Crystal, Symmetry, System, Method, Remark, Result
LTT NiLa2O4, -, -, r2SCAN+U, -, net spin moment 0.00 μB per atom
ordered Sr0.25Ca0.75Ti2F10, "Cm, #8", (102)-oriented surface, DFT (r2SCAN), -, specific surface energy 0.27 J m-2
CdGeN2, Pna21, -, DFT (r2SCAN), -, electron density-of-states effective mass 0.16 m0; valence-band DOS effective mass 4.74 m0; closest approach in energy of the next band to the lowest conduction band in the vicinity of the CBM 2.95 eV; lightest principal electron mass 0.16 m0; electron effective mass in the heaviest direction 0.17 m0; magnitude of the exchange splitting of the conduction band edge 0.00 eV
iron nickel boride (Fe3Ni20B6), "Fm-3m, #225", -, DFT (r2SCAN), -, largest atomic magnetic moment 3.38 Bohr magnetons; saturation magnetization 0.61 T; abs(P(E_F)) 16 %; energy gain of the FM state over the most stable alternative spin configuration 17 meV per magnetic atom
yttrium manganese tungsten oxide (YMnW2O8), "P2, #3", -, r2SCAN+U, -, modulus of rigidity 65 GPa; Young's modulus E 169 GPa
thallium holmium telluride (TlHoTe2), "R-3m, #166", -, r2SCAN+rVV10, -, mean atomic volume 33.9 Å3/atom
lanthanum germanide (La7Ge3), "P63mc, #186", -, DFT (r2SCAN), -, bulk modulus B_0 42 GPa
PdSe2O5, "C2/c, #15", -, "derived from HSE06, and from the study of doping limits (r2SCAN+rVV10, against HSE06's band edges)", -, separation of the n-type and p-type Fermi-level pinning energies 2.75 eV
trigonal iron thiogallate, -, -, r2SCAN+rVV10, -, energy cost of exfoliation per unit area (ΔE_exf) 16.6 meV Å⁻²; E_exf (no vdW term) 2.71 meV Å⁻²
Cu2GeTe2S, "Imm2, #44", -, hybrid DFT (HSE06), -, mean atomic volume 24.0 Å3/atom
calcium aluminum nitride (Ca3Al3N5), "P-1, #2", -, GW (G0W0@r2SCAN), -, calculated bandgap 4.30 eV
Zr2RhAu3, P4/mmm, (103) surface, DFT (r2SCAN), -, specific surface energy 1.25 J m-2
silver magnesium indium selenide (AgMg2InSe4), "Cm, #8", copper in an interstitial position, a hydrogen-like model (on r2SCAN+rVV10's band mass), a hydrogen-like estimate, "donor ionization energy ΔE_D from the conduction band edge 0.03 eV; deepest defect transition level, from the nearer of the VBM and CBM 0.03 eV"
rubidium indium oxide (Rb2In4O7), "P-31m, #162", (11-21)-oriented surface, DFT (r2SCAN), -, specific surface energy 0.94 J m-2
hafnium germanide (Hf3Ge), "P42/n, #86", (120)-oriented surface, r2SCAN+rVV10, -, electron work function 3.85 eV
ZnSc2O4, Fd-3m, -, DFT (LDA), -, mean atomic volume 11.4 Å3/atom
AlLiGeTe4, "I-4, #82", -, r2SCAN+rVV10, -, bulk modulus B_0 26 GPa
Ta-Rh compound Ta5Rh, "C2/m, #12", helium in an interstitial position, DFT (r2SCAN), -, He binding energy (one added atom) -4.01 eV; effective volume of one added helium atom 7.3 Å^3; net spin moment change of the simulation cell after inserting one helium atom 0.00 Bohr magnetons
Ti-Zn-Al compound TiZnAl2, "P4/mmm, #123", (111)-oriented surface, RPBE, "on (111), C next to Ti, O to Al, Ti and Zn", dissociative chemisorption energy of CO2 with fragments on neighbouring sites at the RPBE level -1.30 eV
yttrium indium selenide (YInSe2), "R-3m, #166", start: r²SCAN, GW (G0W0@r2SCAN), -, calculated bandgap 1.67 eV
L12 Pt3Sc, -, (111)-oriented surface, DFT (r2SCAN), -, C adsorption energy (r2SCAN) 1.478 eV; CH3 adsorption energy (r2SCAN) 0.33 eV; r2SCAN adsorption energy of C relative to that of CH3 1.15 eV
hafnium tantalum carbide (Hf2TaC3), "Pnma, #62", neutral carbon vacancy, DFT (r2SCAN), -, net magnetic moment of the vacancy supercell relative to the pristine supercell 0.00 Bohr magnetons
FePtSb4, P2/m, (101) surface, DFT (r2SCAN), -, specific surface energy 0.99 J m-2
KBiO2, C2/c, (010) surface, the study of adsorption in HSE06 (starting from r2SCAN+rVV10's structures), -, ΔE_ads(CO) at the HSE06 level -0.26 eV
ordered Cd0.75Zn0.25Se, "I-42m, #121", (103)-oriented surface, r2SCAN+rVV10, -, specific surface energy 0.66 J m-2
scandium germanide (Sc11Ge10), "I4/mmm, #139", -, DFT (r2SCAN), -, bulk modulus B_0 92 GPa
cesium chromium hydride (Cs2CrH5), "P4/mmm, #123", -, hybrid DFT (HSE06), -, calculated bandgap 3.54 eV
caesium cobaltinitrite (Cs3Co(NO2)6), "Fm-3, #202", -, r2SCAN+rVV10, -, modulus of rigidity 12 GPa; Young's modulus E 32 GPa
bismuth thorium telluride (BiThTe), "P4/nmm, #129", (101)-oriented surface, DFT (r2SCAN), -, specific surface energy 0.62 J m-2
Mn-Ga-Al compound Mn3Ga2Al2, "P4/mmm, #123", -, DFT (r2SCAN), -, mean atomic volume 14.6 Å3/atom
molybdenum iron boride (Mo4FeB3), "I4/mcm, #140", (103)-oriented surface, DFT (r2SCAN), -, specific surface energy 3.35 J m-2
roterbärite (PdCuBiSe3), -, -, hybrid DFT (HSE06), -, "calculated smallest direct band-gap energy E_g,dir 1.06 eV; calculated E_g (with SOC) 0.83 eV"